Computed values

compound & space group & case & method & remark & cleaving energy [J/m^2] \\
\hline
Ge1 S1 & R3m, #160 & nanosheet, 2 monolayers & DFT (LDA) & - & 0.89 \\
Bi1 Sb1 Se3 & R3m, #160 & nanosheet, 3 monolayers & MACE-MPA-0+D3(BJ) (machine-learned potential) & - & 0.36 \\
Br3 Y1 & C2/m, #12 & nanosheet, 2 monolayers & PBE+D3(BJ) & - & 0.18 \\
As1 B1 & P6$_{3}$/mmc, #194 & nanosheet, 5 monolayers & DFT (LDA) & doubtful: differences from other cells or methods may come from unequal k-meshes, smearings or other settings & 0.11 \\
3R-MoSSe & - & nanosheet, 4 monolayers & MACE-MPA-0+D3(BJ) (machine-learned potential) & - & 0.58 \\
Mo1 Re1 S4 & Pm, #6 & nanosheet, 1-layer-thick film & PBE+D3(BJ) & - & 0.58 \\
Hf3 S5 Se3 Zr1 & Pm, #6 & nanosheet, 2 monolayers & PET-MAD-S 1.6+D3(BJ) (machine-learned potential) & - & 0.35 \\
ordered W$_{0.5}$Mo$_{0.5}$S$_{2}$ & C2/m, #12 & nanosheet, 4 monolayers & PBE+D3(BJ) & - & 0.57 \\